Calculated properties

bare (010) surface of NiSi (space group Pnma, b < a and b < c), surface Ni atom (bonded to 4 Si; level with the surface's top heavy atom; one of 4 alike)
functional: RPBE ΔSCF on r2SCAN+rVV10 geometries
remark: its lab check passed, but had no case like this; the thin slab distorts; the surface is metastable, as it has a lower form
XPS chemical shift of Ni 2p3/2 from the substrate component: -0.81 eV